DFT results

crystal, symmetry, case, functional, remark, result
CoCu, Pmma, under 20 GPa pressure, DFT-LDA, -, total magnetic moment per atom 0.73 Bohr magnetons per atom
VPd5, Cmmm, "under biaxial strain of -2.4% in the (100) plane, other dimensions fixed", SOGGA, -, total magnetic moment per atom 0.00 Bohr magnetons per atom
Rb3AsS4, I-43m, -, DFT-LDA, -, formation energy per atom -0.94 eV per atom
Co6NiGe2Si2, P3m1, -, SevenNet-l3i5 (machine-learned potential), -, lowest Γ-point phonon frequency excluding acoustic modes (imaginary reported as negative) 55.00 cm-1
CaLi4P2, Cmmm, -, DFT (PBEsol), doubtful: two programs disagree under PBEsol, volume 17.5 Å³/atom
K2ScInO4, P-6m2, +1% biaxial strain in the (0001) plane, HSE06 hybrid DFT, -, computed minimum direct band gap 3.888 eV; E(ε) − E(0) 2.113 meV per atom; mean in-plane stress (negative in compression) 2.620 GPa
MgBePb2P4, I-4, -, r2SCAN meta-GGA, -, B_0 62 GPa
Nb4Pd3PtSi8, I-42m, -, r2SCAN meta-GGA, -, density of states N(E) averaged over approximately E_F ± 0.4 eV 0.493 states/eV per atom
Mg3HgZn4Se8, P3m1, -3% equibiaxial strain in (0001), BEEF-vdW, -, volume 25.1 Å³/atom
Rh5Co, P4/mmm, under uniaxial strain of -2% in the [001] direction, DFT (PBEsol), -, avg. transverse strain ε_T 0.682 %
Hg3Ga3Se4Te2, -, sheet, r2SCAN meta-GGA, doubtful, work function 5.13 eV
MgCd, P4/mmm, -, MACE-MPA-0 (machine-learned potential), -, B_0 37 GPa